Formula; System; Method; Remark; Ground-state QTAIM charge of Si [e]; Bader charge of Si with the core hole (hole charge included) [e]; Full span of initial-state Si 2p3/2 XPS shifts within the set of like atoms (highest − lowest) [eV]
β-Si₃N₄ (0001) surface without adsorbates; "surface Si atom (bonded to 3 N, and to Cl of the adsorbate; 0.3 Å below the adsorbate-free surface's top heavy atom; Si-N 1.61 to 1.75 Å, Si-adsorbate Cl 2.24 Å; one of 2 alike) beside intact adsorbed TaCl5, coverage = 0.67/nm2"; r²SCAN on r²SCAN+rVV10 geometries; "the surface is metastable, as it has a lower form; partly dissociated, with a bond stretched by over 18%"; 3.00; 2.81; 0.32